{"compound": "La3Al3N2O6", "space_group": "Cm", "system": "+1.2% strain applied along the [001] axis", "method": "DFT (PBEsol)", "effective mass of electrons [m_e]": 0.46}